Calculated properties

- tetragonal Ba1 Mg1 Sn6 (P4/mmm, tetragonal): r²SCAN states at the Fermi level per eV per atom of its element (Ba 5d) 0.47, states at the Fermi level per eV per atom of its element (Sn 5s) 0.096, states at the Fermi level per eV per atom of its element (Sn 5p) 0.50
- trigonal Bi1 Mn1 O6 Pb1 (P-31c, trigonal): r²SCAN states at the Fermi level per eV per atom of its element (Pb 6s) 0.55, states at the Fermi level per eV per atom of its element (Pb 6p) 0.020, states at the Fermi level per eV per atom of its element (Bi 6s) 0.028, states at the Fermi level per eV per atom of its element (Bi 6p) 0.031, states at the Fermi level per eV per atom of its element (Mn 3d) 0.24, states at the Fermi level per eV per atom of its element (O 2p) 0.18
- orthorhombic Ca1 Ga2 Y3 (Pmc21, orthorhombic): r²SCAN states at the Fermi level per eV per atom of its element (Ca 3d) 0.21, states at the Fermi level per eV per atom of its element (Y 4d) 0.69, states at the Fermi level per eV per atom of its element (Ga 4s) 0.010, states at the Fermi level per eV per atom of its element (Ga 4p) 0.17
- cubic Al2 N1 Ta3 (P4132, cubic): r²SCAN states at the Fermi level per eV per atom of its element (Ta 5d) 0.41, states at the Fermi level per eV per atom of its element (Al 3p) 0.075, states at the Fermi level per eV per atom of its element (N 2p) 0.048
- triclinic B3 C4 Y4 (P-1, triclinic): r²SCAN states at the Fermi level per eV per atom of its element (Y 4d) 0.25, states at the Fermi level per eV per atom of its element (B 2p) 0.11, states at the Fermi level per eV per atom of its element (C 2p) 0.10
- orthorhombic Ho2 Te5 (Cmcm, orthorhombic): r2SCAN+rVV10 states at the Fermi level per eV per atom of its element (Ho 5d) 0.039, states at the Fermi level per eV per atom of its element (Te 5s) 0.014, states at the Fermi level per eV per atom of its element (Te 5p) 0.18
- tetragonal Hf1 Ru2 Sc1 (P4/mmm, tetragonal): r²SCAN states at the Fermi level per eV per atom of its element (Sc 3d) 0.27, states at the Fermi level per eV per atom of its element (Hf 5d) 0.34, states at the Fermi level per eV per atom of its element (Ru 4d) 0.27
- monoclinic Au6 Sc1 Y2 (C2/m, monoclinic): r²SCAN states at the Fermi level per eV per atom of its element (Y 4d) 0.87, states at the Fermi level per eV per atom of its element (Sc 3d) 0.75, states at the Fermi level per eV per atom of its element (Au 5d) 0.059
- ScCo3Ge2 (C2/m): r²SCAN states at the Fermi level per eV per atom of its element (Sc 3d) 0.38, states at the Fermi level per eV per atom of its element (Co 3d) 0.52, states at the Fermi level per eV per atom of its element (Ge 4s) 0.019, states at the Fermi level per eV per atom of its element (Ge 4p) 0.19
- tetragonal Sc1 Sn1 (I41/amd, tetragonal): r²SCAN states at the Fermi level per eV per atom of its element (Sc 3d) 0.37, states at the Fermi level per eV per atom of its element (Sn 5s) 0.007, states at the Fermi level per eV per atom of its element (Sn 5p) 0.13
- orthorhombic Al2 In1 Pd3 Y3 (Amm2, orthorhombic): r²SCAN states at the Fermi level per eV per atom of its element (Y 4d) 0.89, states at the Fermi level per eV per atom of its element (Pd 4d) 0.18, states at the Fermi level per eV per atom of its element (In 5s) 0.033, states at the Fermi level per eV per atom of its element (In 5p) 0.66, states at the Fermi level per eV per atom of its element (Al 3p) 0.64
- hexagonal Al1 N3 Zr4 (P63/mmc, hexagonal): r²SCAN states at the Fermi level per eV per atom of its element (Al 3p) 0.14, states at the Fermi level per eV per atom of its element (Zr 4d) 0.38, states at the Fermi level per eV per atom of its element (N 2p) 0.066